{"formula": "ReMn2Ga", "sg": "Fm-3m", "xc": "DFT-HSE06", "theoretical band gap E_g [eV]": 0.00}
{"formula": "Cd2Zn2SeS3", "sg": "C2", "xc": "TASK", "theoretical band gap E_g [eV]": 2.76}
{"formula": "Mo3S3SeTe2", "sg": "Cm", "xc": "DFT-r2SCAN", "theoretical band gap E_g [eV]": 0.79}
{"formula": "Zn2SnSiAs4", "sg": "I-42m", "case": "biaxial ε_∥ = -1.6%, (001) plane", "xc": "AK13", "theoretical band gap E_g [eV]": 0.82}
{"formula": "stannite Cu2ZnSiTe4", "case": "pressure: 1.5 GPa", "xc": "DFT-HSE06", "theoretical band gap E_g [eV]": 1.14, "experimental value": "Cu2ZnSiTe4 (stannite, I-42m) at ambient pressure: band gap = 1.47 eV (300 K, direct)"}
{"formula": "K2GeH6", "sg": "P-3m1", "xc": "WC", "theoretical band gap E_g [eV]": 0.45}
{"formula": "PbHg3Te4", "sg": "P-43m", "xc": "DFT-HSE06", "theoretical band gap E_g [eV]": 0.40}
{"formula": "NaLiCuPS4", "sg": "I-4", "case": "biaxial ε_∥ = -1.6%, (001) plane", "xc": "DFT-PBEsol", "theoretical band gap E_g [eV]": 1.97}